Computed values

Within LDA+U, a (010)-oriented TiVO$_4$ surface (space group Imm2) (slab thickness = 5.6 Å) is found to have a net magnetic moment of 0.17 μB/atom.